A neutral magnesium antisite on the aluminum site (Mg$_{Al}$) in MgLuAlO$_4$ [R3m, no. 160] (28-atom cell, from the pure elements) was studied in DFT-PBEsol, where its formation enthalpy equals 2.84 eV.

Within DFT (LDA), the (100) surface of Zr2Pt2Ga [C2/c] (8.8 Å film) (remark: doubtful: it includes the strain energy of another functional's geometry) is found to have a surface formation energy of 2.35 J/m2.

Within DFT-PBEsol, the (11-20) surface of SrMgCu2Zn2 [P-3m1] (4.3 Å film) is found to have a work function φ of 3.67 eV.

TiNiSi$_2$ [P4/nmm, no. 129] was studied in DFT (LDA), where its density of states within about 0.2 eV of the Fermi energy equals 0.733 states/eV per atom.

A neutral native nitrogen interstitial (N$_{i}$) in ordered Hf$_{0.5}$Ti$_{2.5}$VN$_2$ [Pm, no. 6] (36-atom cell) was studied in DFT-HSE06, where its density of states within about 0.4 eV of the Fermi energy equals 0.357 states/eV per atom.

Within DFT (LDA), mercury incorporated on the zinc sublattice (Hg$_{Zn}$) (next to 2 Au, 6 Mg and 2 Zn) in Mg$_3$Au$_2$Zn$_4$ [C2/m, no. 12] (1 in 16) is found to have a density of states within about 0.4 eV of the Fermi energy of 0.306 states/eV per atom.

Within DFT-HSE06, cadmium incorporated on the indium sublattice (Cd$_{In}$) in Hf$_3$InN$_2$ [P6$_3$/mmc, no. 194] (1 in 6) (remark: doubtful: it includes the strain energy of another functional's geometry) is found to have an energy of substitution of 0.68 eV.

Within DFT-HSE06, a slab cut parallel to the (10-10) plane of Sc$_3$RhNi$_2$Sn$_3$ (about 13 Å thick (on the ordered crystal's own axes)) is found to have a calculated band gap of 0.00 eV.

The (010) surface of Ba2SrS3 [Immm] (9.3 Å film) was studied in HSEsol+SOC, where its calculated band gap equals 3.06 eV.

Within HSE06+D3(BJ), yttrium incorporated on the lanthanum sublattice (Y$_{La}$) in La$_2$PbI$_2$ [P-3m1, no. 164] (1 in 14) is found to have an energy of substitution of 0.23 eV.

Within HSE06+D3(BJ), ordered Sn$_{0.5}$Ge$_{0.5}$SSe [P3m1, no. 156] is found to have a calculated largest energy gap near the Fermi level of 0.776 eV and a calculated energy gap between occupied and unoccupied states of 0.776 eV.

Ta$_3$NbCr$_3$ [P-6m2, no. 187] was studied in DFT-PBEsol, where its volume per atom equals 15.1 A^3/atom.

Within DFT-PBEsol, the (001) surface plane of Ni$_8$SnAs$_2$ [P-1, no. 2] (12.0 Å film) is found to have a calculated band gap of 0.00 eV.

Within LDA+U, BaSrLa2CoTe2O12 [R3] (remark: doubtful: it includes the strain energy of another functional's geometry) is found to have a mixing enthalpy with respect to R-3 Ba$_2$La$_2$CoTe$_2$O$_{12}$ and R-3 Sr$_2$La$_2$CoTe$_2$O$_{12}$ of 2.509 meV/atom.

Within DFT-PBEsol, a neutral yttrium antisite on the aluminum site (Y$_{Al}$) in Y$_3$Ag$_2$Al [P-3m1, no. 164] (36-atom cell, from the pure elements) is found to have a formation enthalpy of 2.35 eV.

Within DFT (LDA), nitrogen incorporated on the oxygen sublattice (N$_{O}$) (site 8 of 8) in ordered Mg$_{0.25}$Zn$_{0.75}$WO$_4$ [P2, no. 3] (1 in 32) (remark: doubtful: it includes the strain energy of another functional's geometry) is found to have an energy of substitution of 4.79 eV.